Calculated properties

When F_i in α-quartz SiO2 (space group P3221) is calculated with DFT-HSE06 (remark: a lower state may be missing; this method missed its lab check), the minimum stable charge state is -1 e.
We ran PBEsol ΔSCF on r2SCAN+rVV10 geometries on a C atom (bonded to 3 H and C; one of 2 alike) of gaseous tricarbonyl(2,3-dimethylbutadiene)ruthenium (Ru(dmbd)(CO)3) (isolated molecule) (remark: its lab check passed, but lacked some of these elements) and found that its C 1s photoelectron peak position on a vacuum-referenced binding-energy scale calibrated with one experimental line is 290.91 eV and its C 1s BE shift from C with 4 bonded H neighbors in CH4 vapor is 0.07 eV.